r2SCAN+rVV10 gives C$_{12}$H$_{8}$Cl$_{2}$CoN$_{4}$ (Fdd2, no. 43) an E$_{form}$ of -0.04 eV/atom.
r2SCAN+rVV10 predicts that C$_{4}$H$_{6}$ClNO$_{6}$S$_{2}$ (P2$_{1}$2$_{1}$2$_{1}$, no. 19) has an E$_{form}$ of -0.57 eV/atom.
DFT-r2SCAN gives NaSrScF$_{6}$ (P$\bar{3}$1c, no. 163) an E$_{form}$ of -3.96 eV/atom.
DFT-r2SCAN gives RbCoNbS$_{3}$ (P2$_{1}$/m, no. 11) an E$_{form}$ of -1.14 eV/atom.
DFT-r2SCAN predicts that U3ZrC4 (P2/c) has an E$_{form}$ of -0.43 eV/atom.
DFT-r2SCAN gives Nb4W5 (I4/mmm) an E$_{form}$ of -0.04 eV/atom.
r2SCAN+U gives Rb$_{2}$TlNpCl$_{6}$ (P2$_{1}$/c, no. 14) an E$_{form}$ of -2.12 eV/atom.
r2SCAN+rVV10 gives KBaAsS$_{3}$ (P2$_{1}$/c, no. 14) an E$_{form}$ of -1.39 eV/atom.